Hf6InN (R-3)
functional: DFT-r2SCAN
incompressibility: 131 GPa

thiospinel CuTi2S4 (Fd-3m, No. 227)
functional: r2SCAN+rVV10
incompressibility: 103 GPa

E-phase TiNiSi
functional: DFT-r2SCAN
incompressibility: 187 GPa

C1 Cu1 Li1 Na2 O7 P1 (P2_1/m, No. 11)
functional: r2SCAN+U
incompressibility: 71 GPa

Ni3 Sb1 (Pmmn, No. 59)
functional: DFT-r2SCAN
incompressibility: 188 GPa

K1 O3 Rb1 Si1 (Ama2, No. 40)
functional: DFT-r2SCAN
incompressibility: 51 GPa

Ca2 F2 O2 (C2/m, No. 12)
functional: r2SCAN+rVV10
incompressibility: 98 GPa

Hf1 N5 Ti5 (Cm, No. 8)
functional: DFT-r2SCAN
incompressibility: 241 GPa

LiNbO3-type MgSnO3
functional: DFT-PBEsol
incompressibility: 164 GPa

Cu1 P2 (P2_1/c, No. 14)
functional: DFT-r2SCAN
incompressibility: 99 GPa

S2 Sc4 Si1 (Pnma, No. 62), no spin
functional: DFT-r2SCAN
incompressibility: 90 GPa

Al1 Fe5 Mn2 (P4/mmm, No. 123)
functional: DFT-r2SCAN
incompressibility: 153 GPa

B4 Mo1 Ti3 (Amm2, No. 38)
functional: DFT-r2SCAN
incompressibility: 244 GPa

B1 Cr1 Nb1 (Pnma, No. 62)
functional: DFT-r2SCAN
incompressibility: 273 GPa

Al2 Ge2 Mg1 (P-3m1, No. 164)
functional: DFT-r2SCAN
incompressibility: 67 GPa

F2 Hg3 S2 (I2_13, No. 199)
functional: r2SCAN+rVV10
incompressibility: 48 GPa

Co1 Ni1 V6 (Pm-3, No. 200)
functional: DFT-r2SCAN
incompressibility: 222 GPa

F5 In1 Mg1 (C2/c, No. 15)
functional: r2SCAN+rVV10
incompressibility: 95 GPa

Ga1 Hf2 Si1 (P2_1/m, No. 11)
functional: DFT-r2SCAN
incompressibility: 145 GPa

Ga1 Mg2 N4 P1 (Pmn2_1, No. 31)
functional: r2SCAN+rVV10
incompressibility: 173 GPa

CaV2(PO4)2 (C2/c)
functional: r2SCAN+U
incompressibility: 93 GPa

K2 Mo1 S4 (Pnma, No. 62)
functional: r2SCAN+rVV10
incompressibility: 20 GPa

Cu1 Li1 Te1 (F-43m, No. 216)
functional: DFT-r2SCAN
incompressibility: 58 GPa

In1 Pt7 Si2 (I4/mmm, No. 139)
functional: DFT-r2SCAN
incompressibility: 223 GPa

monoclinic Zn3(BO3)2
functional: DFT-r2SCAN
incompressibility: 98 GPa

ThNb2C2 (C2/c)
functional: DFT-r2SCAN
incompressibility: 170 GPa

Y3Zr2N4 (P-3m1)
functional: DFT-r2SCAN
incompressibility: 150 GPa

PtAg8 (I4/mmm)
functional: DFT-r2SCAN
incompressibility: 117 GPa

Al1 Ge1 Mn1 (Fdd2, No. 43)
functional: DFT-r2SCAN
incompressibility: 82 GPa

rocksalt GaP
functional: DFT-r2SCAN
incompressibility: 99 GPa
measured: GaP (cubic, F-43m): bulk modulus 89 GPa

Pd3 Sr2 (Cmce, No. 64)
functional: DFT-r2SCAN
incompressibility: 66 GPa

P2 Ti1 W1 (Imm2, No. 44)
functional: DFT-r2SCAN
incompressibility: 196 GPa